Simulation summary

DFT (PBEsol) run on YbRh2Si2 in I4/mmm, Pd substituting for Rh, 1 in 10 finished: density of states within about 0.4 eV of the Fermi level = 2.297 states/eV per atom
DFT-LDA run on Ru3NiAl6 in Amm2 finished: density of states within about 0.4 eV of the Fermi level = 0.341 states/eV per atom
DFT (PBEsol) run on Sr3Cu9Al2 in C2/m, Zn at the Cu position (ZnCu) (4-fold site), 1-in-18 replacement finished: density of states within about 0.4 eV of the Fermi level = 0.452 states/eV per atom
OFR2 run on cubic Laves phase NbCr2, In at the Cr position (InCr), 1-in-16 replacement finished: density of states within about 0.4 eV of the Fermi level = 0.945 states/eV per atom
DFT (r2SCAN) run on Zr8N2O in C2/m, neutral vacancy on the Zr sublattice (VZr) (12-fold site), 33-atom supercell finished: density of states within about 0.4 eV of the Fermi level = 0.616 states/eV per atom
hybrid DFT (HSE06) run on RhIn5 in I4/mcm finished: density of states within about 0.4 eV of the Fermi level = 0.359 states/eV per atom
DFT (r2SCAN) run on BaAuZn2Ga in I4mm, Ca at the Ba position (CaBa), 1-in-5 replacement finished: density of states within about 0.4 eV of the Fermi level = 0.442 states/eV per atom
DFT (r2SCAN) run on Hf4ZnN2S in P-6m2, neutral native N interstitial (N_i), 32-atom supercell finished: density of states within about 0.4 eV of the Fermi level = 0.273 states/eV per atom
DFT (r2SCAN) run on scandium monosulfide(11-20) in P6_3/mmc, d_slab = 5.4 Å finished: density of states within about 0.4 eV of the Fermi level = 0.529 states/eV per atom
HISS run on Sr2Ir3AgSn4 in P-4m2 finished: density of states within about 0.4 eV of the Fermi level = 0.494 states/eV per atom
rVV10 run on Zr3Zn3N in Fd-3m finished: density of states within about 0.4 eV of the Fermi level = 0.663 states/eV per atom
vdW-DF2 run on Pt3AgCu8 in C2/m finished: density of states within about 0.4 eV of the Fermi level = 0.384 states/eV per atom